| Crystal | Symmetry | Case | Method | Remark | ΔHf [eV/atom] | experiment |
|---|---|---|---|---|---|---|
| Co4GaGe3 | Pmc2_1 | - | LDA | doubtful: it includes the strain energy of another functional's geometry | -0.26 | - |
| Sn4As3 | R-3m | - | PBEsol | - | -0.10 | - |
| RbHgBr3 | Pm-3m | - | PBE | - | -1.06 | - |
| Cd2BeS2Se | P3m1 | - | PBE+D3(BJ) | - | -0.61 | - |
| InCuGa2O4 | P-6m2 | - | LDA | - | -1.61 | - |
| CsRbLi4Br6 | C2/m | - | PBEsol | - | -1.88 | - |
| ordered In0.5Al0.5P | P-4m2 | - | r2SCAN | - | -0.54 | - |
| h-magnesia | P6_3/mmc | P63/mmc before relaxation | SevenNet-l3i5 (machine-learned potential) | - | -2.66 | MgO (Fm-3m): formation enthalpy = -601.23 kJ/mol (298 K, combustion calorimetry) |
| Cs2RbGe3I9 | P-3m1 | - | PBEsol | doubtful: it includes the strain energy of another functional's geometry | -0.99 | - |
| Ti7C2N5 | C2/m | C2/m chemical order, 52% hetero-pairs | SevenNet-0 (machine-learned potential) | - | -1.58 | - |
| ZrOSe | I-4m2 | - | SevenNet-0 (machine-learned potential) | - | -1.64 | - |
| ordered GaTe0.75Se0.25 | P3m1 | - | PET-OMAD-S+D3(BJ) (machine-learned potential) | - | -0.30 | - |
| Ba2TiSnO6 | P4/mmm | - | LAK | doubtful: it includes the strain energy of another functional's geometry | -2.96 | - |
| TiVC2 | P4/mmm | - | r2SCAN | - | -0.78 | - |
| ordered Cd0.5Hg0.5Te | Cm | Cm chemical order, 56% hetero-pairs | PBE | doubtful: it includes the strain energy of another functional's geometry | -0.29 | - |
| Hg4SSe2Te | P3m1 | - | LDA | - | -0.21 | - |
| Y2CoZn4Pb4 | Pmm2 | - | PET-OMat-S (machine-learned potential) | - | -0.15 | - |
| TaTi3Si3Ge | Pmm2 | - | MACE-MPA-0 (machine-learned potential) | - | -0.43 | - |
| SnSi3O8 | Pmm2 | - | PBEsol | doubtful: it includes the strain energy of another functional's geometry | -2.42 | - |
| KNaH2Te2 | Pm | - | MACE-MPA-0+D3(BJ) (machine-learned potential) | doubtful: it relaxed to a cell whose proportions differ from the given one's by over 8% | -0.47 | - |
| Ge5HfN8 | F-43m | - | SevenNet-0 (machine-learned potential) | - | -0.22 | - |
| Ga3As2Sb | P3m1 | - | LDA | doubtful: it includes the strain energy of another functional's geometry | -0.22 | - |
| LaPd2As2 | I4/mmm | - | r2SCAN | doubtful: it includes the strain energy of another functional's geometry | -0.99 | - |
| Ba2Zr2Pt3O8 | I4/mmm | - | LDA | doubtful: it includes the strain energy of another functional's geometry | -1.85 | - |